{"compound": "(100) surface of LiF", "system": "ligand transfer F* + Si(CH3)3(OCH3) → OCH3* + SiF(CH3)3, which hands OCH3 to a top Li atom (originally bonded to 5 F), A = 1.18 nm² per surface cell", "method": "HSE06-D3(BJ)//r2SCAN+rVV10", "remark": "r2SCAN+rVV10 missed its lab check on barriers; a lower path may exist; a surface atom is also pulled from its site; the product has a lower form", "effective barrier including desorption, defined as the largest rise from any state to a later state [eV]": 3.22}